First-principles data

When cubic YNi₄Cu [F4̄3m] is calculated with HISS (remark: without LO-TO splitting), the highest phonon wavenumber at q = 0 (without LO–TO splitting) is 344 cm-1.
When orthorhombic Mg₅Pt₃ [Cmmm] is calculated with DFT (PBEsol) (remark: without LO-TO splitting), the highest phonon wavenumber at q = 0 (without LO–TO splitting) is 381 cm-1.
When orthorhombic RbTlInNbTe₄ [I222] is calculated with PET-OMat-S (machine-learned potential) (remark: without LO-TO splitting), the highest phonon wavenumber at q = 0 (without LO–TO splitting) is 261 cm-1.
When NaBaSeF [P4/nmm] (on the lattice of NaBaTeF) is calculated with N12 (remark: without LO-TO splitting), the highest phonon wavenumber at q = 0 (without LO–TO splitting) is 250 cm-1.
We ran DFT (PBEsol) on orthorhombic Hg₂Mg₃S₂Te₃ [Imm2] (remark: without LO-TO splitting) and found that its highest phonon wavenumber at q = 0 (without LO–TO splitting) is 317 cm-1.
We ran DFT (r2SCAN) on Ga5PAs2Sb2 [R3m] (remark: without LO-TO splitting) and found that its highest phonon wavenumber at q = 0 (without LO–TO splitting) is 349 cm-1.
When BaHgAsH [P4/nmm] (-1% biaxial strain in the (001) plane) is calculated with hybrid DFT (HSE06) (remark: doubtful: it relaxed to a cell whose proportions differ from the given one's by over 8%; without LO-TO splitting), the highest phonon wavenumber at q = 0 (without LO–TO splitting) is 774 cm-1.
We ran HISS on B2 CoGa [Pm-3m] (remark: without LO-TO splitting) and found that its highest phonon wavenumber at q = 0 (without LO–TO splitting) is 250 cm-1.
We ran SevenNet-0+D3(BJ) (machine-learned potential) on SrMg5P4 [P-3m1] (remark: without LO-TO splitting) and found that its highest phonon wavenumber at q = 0 (without LO–TO splitting) is 308 cm-1.
When cubic ZrPd₃ [Pm3̄m] is calculated with DFT (r2SCAN) (remark: without LO-TO splitting), the highest phonon wavenumber at q = 0 (without LO–TO splitting) is 196 cm-1.
When trigonal MgZn₂Te₃ [P3m1] is calculated with DFT (r2SCAN) (remark: without LO-TO splitting), the highest phonon wavenumber at q = 0 (without LO–TO splitting) is 277 cm-1.
When monoclinic PbSi₄C₃Ge₂ [Cm] is calculated with DFT (r2SCAN) (remark: without LO-TO splitting), the highest phonon wavenumber at q = 0 (without LO–TO splitting) is 829 cm-1.
When triclinic InGa₅Sb₄As₂ [P1] is calculated with DFT (PBEsol) (remark: without LO-TO splitting), the highest phonon wavenumber at q = 0 (without LO–TO splitting) is 249 cm-1.
We ran DFT (PBEsol) on CuZr2Sb3 [P-4m2] (remark: without LO-TO splitting) and found that its highest phonon wavenumber at q = 0 (without LO–TO splitting) is 210 cm-1.
We ran SevenNet-0 (machine-learned potential) on monoclinic InGaAlVAs₄ [Pm] ([100] axis strained uniaxially by +1.6%) (remark: without LO-TO splitting) and found that its highest phonon wavenumber at q = 0 (without LO–TO splitting) is 287 cm-1.
When rhombohedral Li₄RaSb₂ [R3̄m] (under biaxial strain of +1% in the (0001) plane, other dimensions fixed) is calculated with PET-MAD-S 1.6 (machine-learned potential) (remark: without LO-TO splitting), the highest phonon wavenumber at q = 0 (without LO–TO splitting) is 345 cm-1.
When orthorhombic K₂TlCl₃ [Immm] (under biaxial strain of +1.5% in the (100) plane) is calculated with hybrid DFT (HSE06) (remark: without LO-TO splitting), the highest phonon wavenumber at q = 0 (without LO–TO splitting) is 134 cm-1.
We ran DFT (r2SCAN) on tetragonal Cs₂SeF₂Cl₄ [I4/mmm] ([110] axis strained uniaxially by +1.5%) (remark: without LO-TO splitting) and found that its highest phonon wavenumber at q = 0 (without LO–TO splitting) is 451 cm-1.
We ran MACE-MPA-0 (machine-learned potential) on cubic WMnFeAl [F4̄3m] (remark: without LO-TO splitting) and found that its highest phonon wavenumber at q = 0 (without LO–TO splitting) is 342 cm-1.
When rhombohedral Sc₂In₂YN₅ [R3m] is calculated with DFT (PBEsol) (remark: without LO-TO splitting), the highest phonon wavenumber at q = 0 (without LO–TO splitting) is 600 cm-1.
When triclinic Cs₃AgF₆ [P1̄] (pressure: 4 GPa) is calculated with DFT (r2SCAN) (remark: doubtful: the cells may be in different spin or electronic states, so their differences needn't come from the stated change; without LO-TO splitting), the highest phonon wavenumber at q = 0 (without LO–TO splitting) is 588 cm-1.
When tetragonal HfPtNiSi₂ [I4̄m2] is calculated with GAM (remark: without LO-TO splitting), the highest phonon wavenumber at q = 0 (without LO–TO splitting) is 610 cm-1.
When monoclinic Zr₃TiP₂Se₄ [Pm] is calculated with rVV10 (remark: without LO-TO splitting), the highest phonon wavenumber at q = 0 (without LO–TO splitting) is 360 cm-1.
We ran DFT (r2SCAN) on monoclinic Ca₅SeS₃Te [Cm] (remark: without LO-TO splitting) and found that its highest phonon wavenumber at q = 0 (without LO–TO splitting) is 262 cm-1.